[DFT-HSE06] substitutional chlorine impurity (Cl_O) in low-density (5.24 g cm⁻³) amorphous InGaZnO4, O site, first coordination shell in the undefected structure: 2 Ga (1.81, 1.86 Å) + 1 Zn (2.00 Å) (remark: a learned potential made the glass; not checked against measurements; one site in one model): ΔE for filling V_O with ½Cl2 (q = 0 → +1, EF = E_CBM, negative if favorable) = -1.72 eV, ΔE for filling V_O with ½Cl2 (q = +2 → +1, EF = E_CBM, negative if favorable) = -2.94 eV